Calculations on In2CdTe2Se2 (space group P1) with r2SCAN+rVV10 yield a volume of 31.9 Å³ per atom. With r2SCAN, we obtain for GaIn3Ba (space group Cmcm) a volume of 28.1 Å³ per atom. Calculations on Mg2PoS (space group I-42d) with r2SCAN+rVV10 yield a volume of 28.6 Å³ per atom. Calculations on WTiP (space group P-62m) with r2SCAN yield a volume of 14.3 Å³ per atom.